DFT results

- TaNbRu (Fmm2, #42): DFT-LDA volume 15.9 Å³ per atom
- InNiO3 (Pnma, #62): MACE-MPA-0 (machine-learned potential) volume 10.6 Å³ per atom